Simulation summary

CoCu4In (F-43m, no. 216), (001) biaxial strain, ε = +0.8%
functional: DFT (PBEsol)
net magnetization: 0.2 μB per atom

SnPbGe2 (Cc)
functional: BEEF-vdW
average DOS within approximately ±0.4 eV of the Fermi level: 0.136 states/eV per atom